First-principles data

The point defect Sb(Se) (site 1 of 3) in In4SSe3 (No. 44) (substitution level 1/12) was studied in r²SCAN+rVV10, where its substitutional energy equals 2.27 eV.
Pb substituting for In (site 2 of 3) in InTe (C2/m) (1 in 18) was studied in rVV10 (remark: doubtful), where its substitutional energy equals 0.57 eV.
Within rVV10, the point defect In(Ga) (site 1 of 2) in Cu11Ga3 (No. 6) (substitution level 1/6) (remark: doubtful: it includes the strain energy of another functional's geometry) is found to have a substitutional energy of 0.58 eV.
Within PET-OMAD-S (machine-learned potential), Lu substituting for Y (next to 12 Si) in Y2RhSi3 (P63/mmc) (1 in 8) is found to have a substitutional energy of 0.30 eV.
The point defect Te(P) (site 2 of 4) in Al4As3Ga3P4 (No. 160) (substitution level 1/12) was studied in GGA-PBEsol, where its substitutional energy equals 1.25 eV.
The point defect Re(Ag) in L12 AgPt3 (substitution level 1/8) was studied in HSE06 hybrid DFT, where its substitutional energy equals -0.62 eV.
Within r2SCAN meta-GGA, P substituting for C in Zr4CN3 (P-1) (1 in 4) is found to have a substitutional energy of 1.36 eV.
The point defect Ta(Zr) (site 2 of 2) in MoS8WZr2 (No. 6) (substitution level 1/8) was studied in SevenNet-0 (machine-learned potential) (remark: doubtful: it includes the strain energy of another functional's geometry), where its substitutional energy equals 0.58 eV.